GaN [P6_3mc], ordered substitutional alloy with Mg occupying 1/8 of the Ga sites, wurtzite, charge-neutral Ga7MgN8 supercell, space group P3m1, uniaxial tension along [0001], other stress components relaxed; r2SCAN (remark: run without spin, though a magnetic state lies lower at the highest stress); ε_trans along [2-1-10] at ε_axial = +1% -0.2 %; ε_trans along [2-1-10] at ε_axial = +2.5% -0.6 %; ε_trans along [2-1-10] at ε_axial = +5% -1.0 %; ε_trans along [2-1-10] at ε_axial = +7.5% -1.3 %; ε_trans along [2-1-10] at ε_axial = +10% -1.6 %; ε_trans along [2-1-10] at ε_axial = +12.5% -1.7 %
HfO2 [Pca2_1], polar orthorhombic structure with a > c > b, pulled along [001], all other stress components relaxed to zero; r2SCAN; transverse strain perpendicular to the loading direction and to [100] at 9.4% tensile strain -3.2 %; transverse strain perpendicular to the loading direction and to [100] at 9.7% tensile strain -3.4 %; transverse strain perpendicular to the loading direction and to [100] at 10% tensile strain -3.7 %
ZrO2 [P4_2/nmc], tetragonal structure, uniaxial tension along [100], other stresses relaxed; r2SCAN (remark: past the first instability in r2SCAN); transverse strain perpendicular to the loading direction and to [010] at 17.5% tensile strain 3.9 %; transverse strain perpendicular to the loading direction and to [010] at 20% tensile strain 5.5 %; transverse strain perpendicular to the loading direction and to [010] at 22.5% tensile strain 6.8 %; transverse strain perpendicular to the loading direction and to [010] at 25% tensile strain 7.5 %; transverse strain perpendicular to the loading direction and to [010] at 27.5% tensile strain 7.8 %; transverse strain perpendicular to the loading direction and to [010] at 30% tensile strain 8.2 %
LiF [Fm-3m], [100] tensile deformation with full transverse and shear relaxation; r2SCAN (remark: past the first instability in r2SCAN); transverse strain perpendicular to the loading direction and to [010] at 10% tensile strain -2.0 %; transverse strain perpendicular to the loading direction and to [010] at 12.5% tensile strain -2.4 %; transverse strain perpendicular to the loading direction and to [010] at 15% tensile strain -2.7 %; transverse strain perpendicular to the loading direction and to [010] at 17.5% tensile strain -3.0 %; transverse strain perpendicular to the loading direction and to [010] at 20% tensile strain -3.2 %; transverse strain perpendicular to the loading direction and to [010] at 22.5% tensile strain -3.4 %
Ni [Fm-3m], in tension along [111], other stresses relaxed; PBEsol (remark: past the first instability in PBEsol); transverse strain perpendicular to the loading direction and to [1-10] at 15% tensile strain -2.2 %; transverse strain perpendicular to the loading direction and to [1-10] at 17.5% tensile strain -2.4 %; transverse strain perpendicular to the loading direction and to [1-10] at 20% tensile strain -2.7 %; transverse strain perpendicular to the loading direction and to [1-10] at 22.5% tensile strain -2.8 %; transverse strain perpendicular to the loading direction and to [1-10] at 25% tensile strain -3.0 %; transverse strain perpendicular to the loading direction and to [1-10] at 27.5% tensile strain -3.2 %
NbN [Fm-3m], uniaxial tension along [100] superimposed on a constant hydrostatic pressure of 8 GPa, other stress components relaxed, stress and strain relative to the hydrostatic state; r2SCAN (remark: in r2SCAN the structure is unstable, or nearly so, even before it's strained); ε_trans along [010] at ε_axial = +15% -2.4 %; ε_trans along [010] at ε_axial = +17.5% -2.8 %
Mo [Im-3m], ordered substitutional alloy with Os occupying 1/16 of the Mo sites, neutral Mo15Os supercell, space group Pm-3m, uniaxial tension along [100], transverse stresses relaxed; r2SCAN; ε_trans along [010] at ε_axial = +1% -0.3 %; ε_trans along [010] at ε_axial = +2.5% -0.6 %; ε_trans along [010] at ε_axial = +5% -1.3 %; ε_trans along [010] at ε_axial = +7.5% -1.9 %; ε_trans along [010] at ε_axial = +10% -2.6 %; ε_trans along [010] at ε_axial = +11.2% -3.0 %
Ge3N4 [P6_3/m], structure type β-Si3N4, tensile axis ∥ [0001], other σ_ij = 0; r2SCAN; transverse strain perpendicular to the loading direction and to [2-1-10] at 15% tensile strain -3.2 %; transverse strain perpendicular to the loading direction and to [2-1-10] at 17.5% tensile strain -3.8 %; transverse strain perpendicular to the loading direction and to [2-1-10] at 20% tensile strain -4.7 %; transverse strain perpendicular to the loading direction and to [2-1-10] at 22.5% tensile strain -5.6 %; transverse strain perpendicular to the loading direction and to [2-1-10] at 25% tensile strain -6.6 %